## sellaite (MgF₂)
GW (G0W0 from PBE) results
calculated minimum vertical band gap: 11.13 eV
measured: optical gap 11.8 eV (single crystal, approximate one-photon absorption edge)

## GdHgTl (P63/mmc)
PBE results
mean atomic volume: 26.5 A^3/atom

## NbMoSe3Te (P3m1), -1.6% biaxial strain in the (0001) plane
PBE+D3(BJ) results
calculated E_gap: 0.00 eV

## ScInGaN3 (Imm2), -2.4% biaxial strain in the (001) plane
PBEsol results
maximum distance from Ga to its first-shell neighbors: 1.976 angstrom
(001) out-of-plane strain: 3.022 %